DFT results

hafnium dioxide (Pca2_1, No. 29), W-on-Hf substitution (WHf), charge -2, spin 1, about C1 symmetry, nucleus: O with 3 Hf at 2.12 to 2.24 Å and 1 W at 2.20 Å, 2.2 Å from the atom with the most spin
functional: DD-PBE0 on HSE06 geometries
remark: this charge is never the stable one; the electron may be partly the host's own
¹⁷O isotropic hyperfine coupling constant: -5.21 MHz
¹⁷O anisotropic HFCC A_aniso (A∥ = A_iso + 2A_aniso): 2.21 MHz
¹⁷O nuclear quadrupole coupling e²Qq/h: 1.42 MHz
Voronoi spin population of the atom: 0.074 electrons